Simulation summary

Calculations on the (110) facet of B2 NiMn in Pm-3m (6.2 Å thick film) with PBEsol (remark: doubtful: it includes the strain energy of another functional's geometry) yield a specific surface energy of 2.06 J m-2.

Calculations on the (11-20) facet of hexagonal WO₃ in P6/mmm (8.7 Å thick film) with r2SCAN yield a specific surface energy of 1.35 J m-2.

Calculations on the (11-20) facet of In₂PSb in R3m (6.6 Å thick film) with PBEsol yield a specific surface energy of 0.52 J m-2.

Calculations on the (110) facet of Ni₂ZnGa in P4/mmm (8.1 Å thick film) with PBEsol yield a specific surface energy of 1.51 J m-2.

With PET-OMat-S (machine-learned potential), we obtain for the (100) facet of PdSe₂ in Pa-3 (6.2 Å thick film) a specific surface energy of 0.19 J m-2.

With revPBE, we obtain for the (010) facet of Al₃PAsSb in Cm (4.1 Å thick film) (remark: doubtful: it includes the strain energy of another functional's geometry) a specific surface energy of 0.48 J m-2.

Calculations on the (11-20) facet of MgZnNF in P-6m2 (7.0 Å thick film) with PW91 (remark: doubtful: it includes the strain energy of another functional's geometry) yield a specific surface energy of 0.59 J m-2.

With PBEsol, we obtain for the (100) facet of Si₃CGe₂ in I-4m2 (3.6 Å thick film) a specific surface energy of 0.91 J m-2.

Calculations on the (110) facet of Fe₂PtNi in Pmmm (8.5 Å thick film) with EAM (force field) yield a specific surface energy of 2.13 J m-2.

With PBE, we obtain for the (110) surface of Ni2GeSi in Pmm2 (6.8 Å film) (remark: doubtful: it includes the strain energy of another functional's geometry) a specific surface energy of 0.86 J m-2.

With SCAN, we obtain for the (11-20) surface of HgZnSeTe in P3m1 (10.8 Å film) (remark: doubtful: it includes the strain energy of another functional's geometry) a specific surface energy of 0.20 J m-2.

With PBEsol, we obtain for the (100) surface of Si2C in Imm2 (6.5 Å film) (remark: doubtful: it includes the strain energy of another functional's geometry) a specific surface energy of 1.87 J m-2.

With PBE, we obtain for the (101) surface of AuTl2 in I4/mcm (4.4 Å film) (remark: doubtful: it includes the strain energy of another functional's geometry) a specific surface energy of 0.42 J m-2.

With PBEsol, we obtain for the (010) facet of WMo₂ in Fmmm (4.4 Å thick film) a specific surface energy of 3.16 J m-2.

With LDA, we obtain for the (100) facet of Ba₂Sb in I4/mmm (5.3 Å thick film) (remark: doubtful: it includes the strain energy of another functional's geometry) a specific surface energy of 0.59 J m-2.

With PBE, we obtain for the (0001) surface of LuF3 in P-3c1 (6.8 Å film) a specific surface energy of 0.45 J m-2.

Calculations on the (11-20) surface of Ca2NCl in R-3m (9.0 Å film) with r2SCAN+D3(BJ)-ATM yield a specific surface energy of 1.23 J m-2.

Calculations on the (001) facet of CoS₂ in Pa-3 (8.1 Å thick film) with MACE-MPA-0 (machine-learned potential) yield a specific surface energy of 0.44 J m-2.

Calculations on the (001) facet of rocksalt SnSe in Fm-3m (8.9 Å thick film) with PW91 (remark: doubtful: it includes the strain energy of another functional's geometry) yield a specific surface energy of 0.21 J m-2.

Calculations on the (111) facet of CdH₂ in Fm-3m (8.8 Å thick film) with r2SCAN yield a specific surface energy of 0.06 J m-2.

With r2SCAN+SOC, we obtain for the (010) facet of Si₆C₃SnGe₂ in Cm (16.2 Å thick film) (remark: doubtful: it includes the strain energy of another functional's geometry) a specific surface energy of 1.35 J m-2.

Calculations on the (001) surface of MoPt in Pmma (4.9 Å film) with PBE (remark: doubtful: it includes the strain energy of another functional's geometry) yield a specific surface energy of 2.05 J m-2.

Calculations on the (10-10) facet of delta′-NbN in P6₃/mmc (10.3 Å thick film) with revPBE (remark: doubtful: it includes the strain energy of another functional's geometry) yield a specific surface energy of 2.02 J m-2.

Calculations on the (110) facet of Co₂Pd in I4/mmm (3.7 Å thick film) with MEAM (force field) yield a specific surface energy of 2.02 J m-2.

With PBE, we obtain for the (100) surface of RuPdGe2 in P21 (14.5 Å film) (remark: doubtful: it includes the strain energy of another functional's geometry) a specific surface energy of 0.78 J m-2.

Calculations on the (100) facet of ZrHf₃O₈ in Cmmm (6.8 Å thick film) with MACE-MPA-0 (machine-learned potential) yield a specific surface energy of 0.69 J m-2.

Calculations on the (11-20) facet of InAlN₂ in R3m (5.0 Å thick film) with PET-OMAD-S (machine-learned potential) yield a specific surface energy of 1.66 J m-2.

Calculations on the (11-20) facet of TiWN₂ in P-6m2 (5.7 Å thick film) with PBE (remark: doubtful: it includes the strain energy of another functional's geometry) yield a specific surface energy of 2.89 J m-2.

Calculations on the (10-11) facet of SrAl₂Si₂ in P-3m1 (9.8 Å thick film) with PBEsol (remark: doubtful: it includes the strain energy of another functional's geometry) yield a specific surface energy of 0.99 J m-2.

With LDA, we obtain for the (110) facet of zircon-type ScAsO₄ in I4₁/amd (4.8 Å thick film) (remark: doubtful: it includes the strain energy of another functional's geometry) a specific surface energy of 1.11 J m-2.

Calculations on the (100) facet of CoMoGe₂ in P2₁ (4.8 Å thick film) with PET-OMat-S (machine-learned potential) yield a specific surface energy of 1.17 J m-2.

Calculations on the (110) facet of TiTaSi₄ in F222 (4.1 Å thick film) with r2SCAN yield a specific surface energy of 2.05 J m-2.